formula & system & functional & remark & result \\
\hline
the reaction SiOCH(CH3)2* → CH3CH(CH3)O* + Si* on Si/Ti-terminated C54-TiSi2(131) (axes a < b < c) & - & r2SCAN+rVV10//rev-vdW-DF2 & the same calculation in rev-vdW-DF2 missed its lab check & E$_{TS}$ − E$_{IS}$, with the adsorbed reactant as initial state 0.18 eV \\
dissociation of adsorbed N$_2$H$_4$ into adsorbed NH$_2$NH and H on Br-precovered Mo(321) (6.3 Br atoms per nm²) & A = 1.11 nm² & optB88-vdW//rev-vdW-DF2 & the same calculation in rev-vdW-DF2 missed its lab check on clean surfaces' barriers; the barrier may be too high, as the path starts above the reactants' lowest state & E$_{TS}$ − E$_{IS}$, with the adsorbed reactant as initial state 0.77 eV; reverse activation energy relative to the separately adsorbed products 1.56 eV; change in transition-state energy from the clean surface, with both energies relative to the gas 0.42 eV \\
decomposition of SiH$_{3}$CH$_{3}$* to SiH$_{2}$CH$_{3}$* + H* on Ru/Si-terminated RuSi(110) in the CsCl structure type, preloaded with 7.2 Cl/nm² & supercell area of 0.97 nm² & rev-vdW-DF2 & this method missed its lab check on clean surfaces' barriers; the layer rearranges into a higher form than its reference, and a lower one may exist; the surface itself rearranges & E$_{TS}$ − E$_{IS}$, with the adsorbed reactant as initial state 0.55 eV \\
bond-breaking step that turns adsorbed C$_{2}$H$_{6}$ into adsorbed C$_{2}$H$_{5}$ plus hydrogen adatom on Al/Ru-terminated RuAl(110) & - & RPBE//rev-vdW-DF2 & the reactant is unbound in this method, so this means little & E$_{TS}$ − E$_{IS}$, with the adsorbed reactant as initial state 0.72 eV \\
H$_{2}$O* → OH* + H* on Ru(0001) precovered with 1.3 hfac nm⁻² & 1.59 nm² cell, hfac: hexafluoroacetylacetonate & rev-vdW-DF2 & this method missed its lab check on clean surfaces' barriers; the barrier may be too high, as the path starts above the reactants' lowest state & E$_{TS}$ − E$_{IS}$, with the adsorbed reactant as initial state 1.36 eV; reverse activation energy relative to the separately adsorbed products 1.43 eV \\
reaction H2* → 2 H* on Ni-terminated δ-Ni2Si(100) (axes b < a < c) precovered with 2.9 PF3 per nm² & supercell area of 1.05 nm² & rev-vdW-DF2 & this method missed its lab check on clean surfaces' barriers & E$_{TS}$ − E$_{IS}$, with the adsorbed reactant as initial state 0.40 eV; reverse activation energy relative to the separately adsorbed products 0.43 eV; transition-state energy referenced to the vapor-phase reactant -0.21 eV; change in transition-state energy from the clean surface, with both energies relative to the gas -0.07 eV \\
reaction Ni(dmap)2* → Ni(dmap)* + dmap* on Ni/Si-terminated NiSi(111) precovered with 13.0 Si per nm² & 1.54 nm² cell, dmap: 1-dimethylamino-2-propoxide & rev-vdW-DF2 & this method missed its lab check on clean surfaces' barriers; the search may have missed a lower arrangement of the layer & E$_{TS}$ − E$_{IS}$, with the adsorbed reactant as initial state 0.11 eV; transition-state energy referenced to the vapor-phase reactant -1.64 eV \\
reaction Sc(Me-amd)Cp2* → Sc(Me-amd)(Cp)* + (Cp)* on Al/Sc-terminated Al3Sc(111) precovered with 3.4 C2H5 per nm² & 2.03 nm² cell, Me-amd: N,N'-dimethylacetamidinate & r2SCAN+rVV10//rev-vdW-DF2 & the same calculation in rev-vdW-DF2 missed its lab check on clean surfaces' barriers & E$_{TS}$ − E$_{IS}$, with the adsorbed reactant as initial state 1.14 eV \\
the reaction SiH2I2* → SiHI2* + H* on Si-terminated tetragonal MoSi2(112) precovered with 1.8 C6H6 per nm² & 1.65 nm² cell & rev-vdW-DF2 & this method missed its lab check on clean surfaces' barriers & E$_{TS}$ − E$_{IS}$, with the adsorbed reactant as initial state 0.32 eV; transition-state energy referenced to the vapor-phase reactant -0.38 eV \\
reaction AlH2(Cp)* → AlH(Cp)* + H* on Al-terminated D023-ZrAl3(110) & - & rev-vdW-DF2 & this method missed its lab check & E$_{TS}$ − E$_{IS}$, with the adsorbed reactant as initial state 0.38 eV; transition-state energy referenced to the vapor-phase reactant -2.09 eV \\
reaction Rh(CH2CHCHCH2)(Cp)* → Rh(CH2CHCCH2)(Cp)* + H* on Rh(211) precovered with 7.9 NH per nm² & supercell area of 1.78 nm² & RPBE//rev-vdW-DF2 & the reactant is unbound in this method, so this means little & E$_{TS}$ − E$_{IS}$, with the adsorbed reactant as initial state 2.39 eV \\
dissociation of adsorbed Co(CH$_{2}$CHCH$_{2}$)(CO)$_{3}$ into adsorbed Co(CO)$_{3}$ and CH$_{2}$CHCH$_{2}$ on the Co/Si-terminated CoSi(100) surface bearing 15.4 H atoms per nm² & supercell area of 1.56 nm² & rev-vdW-DF2 & this method missed its lab check on clean surfaces' barriers; an adsorbed state may be short-lived; DFT didn't follow the whole path & E$_{TS}$ − E$_{IS}$, with the adsorbed reactant as initial state 0.72 eV \\
the reaction CH3C(CH3)NCH* → CH3C(CH3)N* + CH* on Al-terminated NiAl(100) & - & r2SCAN+rVV10//rev-vdW-DF2 & the same calculation in rev-vdW-DF2 missed its lab check; a structure isn't fully relaxed & E$_{TS}$ − E$_{IS}$, with the adsorbed reactant as initial state 0.79 eV \\
the reaction NH2NH* → NH2N* + H* on Pt(111) & - & r2SCAN+rVV10//rev-vdW-DF2 & the same calculation in rev-vdW-DF2 missed its lab check & E$_{TS}$ − E$_{IS}$, with the adsorbed reactant as initial state 1.36 eV \\
the reaction CH3CH2CHCH2* → CH3CHCHCH2* + H* on Ir(100) & - & r2SCAN+rVV10//rev-vdW-DF2 & the same calculation in rev-vdW-DF2 missed its lab check & E$_{TS}$ − E$_{IS}$, with the adsorbed reactant as initial state 0.25 eV; transition-state energy referenced to the vapor-phase reactant -1.82 eV \\
reaction Pt(CH3)2(CO)2* → Pt(CH3)(CO)2* + CH3* on Si-terminated PtSi(011) (axes b < a < c) precovered with 15.8 Si per nm² & supercell area of 1.58 nm² & RPBE//rev-vdW-DF2 & the surface itself rearranges; the barrier may be too high, as the path starts above the reactants' lowest state; the search may have missed a lower arrangement of the layer & E$_{TS}$ − E$_{IS}$, with the adsorbed reactant as initial state 0.81 eV \\
Al(CH$_{3}$)$_{2}$Cl* → Al(CH$_{3}$)$_{2}$* + Cl* on Br-precovered, Al-terminated Al$_{3}$Ta(110) (7.2 Br/nm²) & supercell area of 1.4 nm² & RPBE//rev-vdW-DF2 & the surface itself rearranges; the layer rearranges into a lower form than its reference; the layer has a lower arrangement that the search missed; counts from the reactant's rearranged layer; may include a further rebuilding of the surface; the reactant is unbound in this method, so this means little & E$_{TS}$ − E$_{IS}$, with the adsorbed reactant as initial state 0.54 eV \\
the reaction cyclo[CH(SiH2)CHCHCHCH]* → cyclo[CH(SiH)CHCHCHCH]* + H* on Si-terminated Mo5Si3(110) & - & optB88-vdW//rev-vdW-DF2 & the same calculation in rev-vdW-DF2 missed its lab check & E$_{TS}$ − E$_{IS}$, with the adsorbed reactant as initial state 0.53 eV \\
the reaction Al(hfac)Cl* → AlCl* + hfac* on Al/Cu-terminated η2-CuAl(001) (axes b < c < a) & hfac: hexafluoroacetylacetonate & RPBE//rev-vdW-DF2 & the saddle has no imaginary mode on a rigid slab; the barrier may be too low, as DFT didn't follow the whole path & E$_{TS}$ − E$_{IS}$, with the adsorbed reactant as initial state 1.43 eV \\
Mo(NH$_{3}$)I$_{2}$* → Mo(NH$_{3}$)I* + I* on the Mo/N-terminated β-Mo$_{2}$N(001) surface & - & optB88-vdW//rev-vdW-DF2 & the same calculation in rev-vdW-DF2 missed its lab check; the saddle has no imaginary mode on a rigid slab; the saddle is mainly another motion than the bond's breaking & E$_{TS}$ − E$_{IS}$, with the adsorbed reactant as initial state 0.02 eV \\
bond-breaking step that turns adsorbed Hf(NH$_{3}$)Br$_{3}$ into adsorbed Hf(NH$_{2}$)Br$_{3}$ plus hydrogen adatom on Hf/N-terminated HfN(100) & - & RPBE//rev-vdW-DF2 & the barrier may be too low, as DFT didn't follow the whole path & E$_{TS}$ − E$_{IS}$, with the adsorbed reactant as initial state 0.33 eV \\
the reaction Al(N(CH3)2)(Cp)* → Al(Cp)* + N(CH3)2* on Al/Cu-terminated θ-CuAl2(101) & - & RPBE//rev-vdW-DF2 & - & E$_{TS}$ − E$_{IS}$, with the adsorbed reactant as initial state 0.31 eV \\
surface decomposition of AlHF* to AlF* + H* on the Al termination of Ni$_{2}$Al$_{3}$(10-11) & - & RPBE//rev-vdW-DF2 & - & E$_{TS}$ − E$_{IS}$, with the adsorbed reactant as initial state 0.41 eV \\
bond-breaking step that turns adsorbed CHCHCCHC into adsorbed CHCHCCC plus hydrogen adatom on Co/Si-terminated CoSi$_{2}$(110) & - & optB88-vdW//rev-vdW-DF2 & the same calculation in rev-vdW-DF2 missed its lab check & E$_{TS}$ − E$_{IS}$, with the adsorbed reactant as initial state 1.16 eV \\
the reaction cyclo[CCHCHCHCH]* → CHCHCHCHC* on Si-terminated HfSi(210) (axes b < c < a) & - & optB88-vdW//rev-vdW-DF2 & the same calculation in rev-vdW-DF2 missed its lab check; a much lower path may exist & E$_{TS}$ − E$_{IS}$, with the adsorbed reactant as initial state 1.85 eV \\
the reaction SiH2I2* → SiHI2* + H* on Si-terminated IrSi(011) (axes b < a < c) precovered with 4.4 PF3 per nm² & 1.57 nm² cell & rev-vdW-DF2 & this method missed its lab check on clean surfaces' barriers; the barrier may be too low, as DFT didn't follow the whole path & E$_{TS}$ − E$_{IS}$, with the adsorbed reactant as initial state 1.40 eV; transition-state energy referenced to the vapor-phase reactant 1.04 eV \\
reaction TaCp(CO)2* → Ta(CO)2* + (Cp)* on N-terminated ε-TaN(10-11) & - & RPBE//rev-vdW-DF2 & a pose with a barely broken bond is lower; a much lower path may exist & E$_{TS}$ − E$_{IS}$, with the adsorbed reactant as initial state 1.32 eV \\
reaction Sc(acac)3* → Sc(CH3C(O)CHC(CH2)O)(acac)2* + H* on Sc/Si-terminated ScSi(010) (axes c < a < b) & acac: acetylacetonate & RPBE//rev-vdW-DF2 & - & E$_{TS}$ − E$_{IS}$, with the adsorbed reactant as initial state 0.88 eV; transition-state energy referenced to the vapor-phase reactant -1.32 eV \\